Calculated properties

Within transition-state theory on optB88-vdW//r2SCAN+rVV10, the reaction [C6H6N]* + MoCl5 → Cl* + [C6H6N]MoCl4* at a full inhibitor layer of aniline (bound by aniline + OH* → C6H6N* + H2O; 2.3 per nm²) on hydroxylated monoclinic ZrO2(-111), with 4.5 bridging OH per nm² (1.33 nm² cell, gas at 10 Pa) (remark: not checked against measurements; from a constrained structure, not a true saddle; in the adsorbed product the ligand only bridges to the surface; the product can fall back, so it assumes a further step that takes 1 s; with estimated vibrations) is found to have a log10 of the net rate per site in s⁻¹ at 250 °C, ignoring competing reactions of -0.4, a log10 of the net rate per site in s⁻¹ at 400 °C, ignoring competing reactions of -0.7 and a log10 of the net rate per site in s⁻¹ at 550 °C, ignoring competing reactions of -2.8.